We ran r2SCAN on r2SCAN+rVV10 geometries on an O atom (in C10H14CuO4; bonded to C and Cu; one of 2 alike) of the adsorbed product of the step Cu(acac)2 → Cu(acac)* + acac* on clean Cu(111) surface (coverage 1.14 per nm²) (remark: the product may have lower forms) and found that its Bader charge on O in the ground state is -1.20 e, its Bader charge on core-ionised O, counting the hole's positive charge is -0.75 e, its screening electrons gained by the adsorbate with the core hole (Bader count, which overstates charge transfer) is 0.71 and its initial-state O 1s CLS range over like atoms (max − min) is 0.09 eV.
We ran rev-vdW-DF2 on the reaction Al(C2H5)3* → Al(C2H5)2* + C2H5* on Al-terminated γ-TiAl(110) precovered with 7.3 Br per nm² (1.37 nm² cell) (remark: this method missed its lab check on clean surfaces' barriers; the surface itself rearranges; the layer has a lower arrangement that the search missed; the saddle has no imaginary mode on a rigid slab; may include a further rebuilding of the surface; the saddle is mainly another motion than the bond's breaking) and found that its E<sub>TS</sub> − E<sub>IS</sub>, with the adsorbed reactant as initial state is 0.40 eV.
We ran r2SCAN-D4/SMD//B3LYP-D4 on the aqueous-phase F⁻ plus NH<sub>4</sub>⁺ step cleaving the Ge-Ge bond of Ge(GeH<sub>3</sub>)<sub>3</sub>-GeH<sub>3</sub> (cluster representation of germanium) (3 further explicit waters, etchant at 1 mol/L, its parts already together, direct path with no adduct) (remark: this method missed its lab check; no saddle was found, so a constrained structure stands in for it) and found that its free energy of activation for step 1 (Ge-Ge bond rupture with Ge-F bond formation) relative to the separate reactants at 25 °C is 154.8 kJ mol⁻¹.
We ran DFT-PBEsol on the band of the C-H stretch of CH bonded to two C and two Ru (2 modes per cell) at the reacting site after the step RuCp2 → C10H9Ru* + H* (RuCp2 dissociates at a C-H bond of a ring) on clean Ru(0001) surface (1.0 nm² cell) (remark: such values missed their lab check in r2SCAN+rVV10; the product may have lower forms) and found that its intensity-weighted mean harmonic frequency is 3035 cm^-1.